r2SCAN predicts that the (0001) surface of ThCu2P2 (P-3m1) has a VBM depth below vacuum of 4.51 eV.